formula, symmetry, case, functional, computed largest gap near EF [eV], computed highest occupied to lowest unoccupied eigenvalue gap [eV]
B6As5Sb, Pm, "V_B (q = 0) center (site 5 of 6), 48-atom supercell", HSE06, 0.698, 0.000